Calculated properties

The reaction Ga-O-H* + HfCl4 → Ga-O-HfCl3* + HCl (next cycle's ligand exchange; following O-H* + GaMe3 → O-GaMe2* + CH4 and then O-GaMe2* + H2O → O-GaMe(OH)* + CH4 and then O-GaMe(OH)* + H2O → O-Ga(OH)2* + CH4; the grafted Ga is bonded to one O and one OH of the surface) on hydroxylated (101) surface of α-cristobalite SiO₂, 4.9 OH nm⁻², all single silanols (periodic surface cell, 1.63 nm²) was studied in transition-state theory on r2SCAN+rVV10 (remark: this method missed its lab check on barriers; the products lie above the transition state), where its log10(k/s⁻¹) from the adsorbed state at 100 °C equals 0.3, its log10(k/s⁻¹) from the adsorbed state at 200 °C equals 3.0, its log10(k/s⁻¹) from the adsorbed state at 300 °C equals 4.8 and its log10(k/s⁻¹) from the adsorbed state at 400 °C equals 6.1. Within transition-state theory on HSE06-D3(BJ)//r2SCAN+rVV10, the reaction Si2H6(g) → Si2H5* + H* (dissociative adsorption) at the two atoms of one dimer (bare Si and bare Si) on Si(001)-2×1, clean, simulated with four surface dimers per cell (periodic surface cell, 1.18 nm²) (remark: r2SCAN+rVV10 missed its lab check on barriers) is found to have a log10(k/s⁻¹) from the adsorbed state at 1000 °C of 11.5. Within transition-state theory on RPBE//r2SCAN+rVV10, the reaction BH2* → BH* + H* (decomposition of an adsorbed fragment; the group's H moves to a surface Ge atom that is three or more bonds from its site, and its B atom bonds to a surface Ge atom that is bonded to its site) at the two atoms of one dimer (Ge-BH2 and Ge-H) on Ge-terminated Si(001)-(2×1), clean apart from the reaction site, with Ge as the top atomic layer (periodic surface cell, 2.36 nm²) (remark: r2SCAN+rVV10 missed its lab check on barriers; the surface rearranged as it relaxed) is found to have a base-10 logarithm of the barrier-crossing rate constant in s⁻¹ at 400 °C of 0.7, a base-10 logarithm of the barrier-crossing rate constant in s⁻¹ at 600 °C of 3.6, a base-10 logarithm of the barrier-crossing rate constant in s⁻¹ at 800 °C of 5.3 and a base-10 logarithm of the barrier-crossing rate constant in s⁻¹ at 1000 °C of 6.6.